DFT results

Ta2Y2C3 (space group P-1, No. 2), neutral C vacancy (next to 3 Ta and 3 Y), supercell size: 35 atoms; DFT-r2SCAN; DOS within ~0.4 eV of EF: 0.426 states/eV per atom
BaZn2Si2 (space group I4/mmm), (100) surface, 4.4 Å film; DFT (LDA); DOS within ~0.2 eV of EF: 0.378 states/eV per atom
SrBe2N2 (space group I4/mcm), (100) surface, 11.2 Å film; HSE12; calculated E_gap: 3.10 eV
Sc8GeAs5 (space group I-4, No. 82), Sc-site Lu (site 2 of 2), 1 out of 16; DFT-HSE06; DOS within ~0.4 eV of EF: 0.757 states/eV per atom
Co2ZrSi2 (space group I4/mmm), Pt substituting for Co, 1 in 10; DFT-PBEsol; DOS within ~0.4 eV of EF: 0.566 states/eV per atom
Na2MoO4 (space group Fddd), neutral Mo vacancy, 28-atom cell; DFT-HSE06; calculated widest band gap in the vicinity of the Fermi level: 4.687 eV; calculated energy gap between occupied and unoccupied states: 4.687 eV; vs experiment: undoped Na2MoO4 (Fd-3m): optical gap 4.57 eV (absorption edge from [F(R)hv]^2 plot, UV-Vis diffuse reflectance)
MgO (space group P6_3mc, No. 186), (10-10) facet, 11.3 Å slab; DFT-r2SCAN; calculated direct gap Eg,dir: 2.632 eV; vs experiment: bulk MgO (Fm-3m): band gap 7.8 eV (direct)
Ga3NiY3Si2 (space group P-62m, No. 189); DFT-PBEsol; bulk modulus: 94 GPa
Sn2Y3Ge2 (space group Cmcm, No. 63); DFT-r2SCAN; theoretical density: 6.260 g/cm^3; nearest-neighbor distance averaged over all atoms: 2.906 angstrom; cell length a: 4.208 angstrom; b lattice parameter: 11.04 angstrom; c-axis lattice parameter: 14.84 angstrom; mean interatomic distance between germanium and its 8 nearest neighbouring atoms: 3.006 angstrom
CuAl2-type FeGe2, Ge-site Au, 1 out of 16; DFT-HSE06 (remark: doubtful); net magnetic moment of the simulation cell (spin only): 16.14 μ_B
Ti2NbRu3, (110) film, about 9 Å thick ({110} on the underlying cubic axes), with Ir for the outermost Ru; DFT-HSE06; workfunction: 4.64 eV
MnAs2F12 (space group P-1, No. 2), two-dimensional crystal, 1L; LDA+U; VBM depth below vacuum: 8.95 eV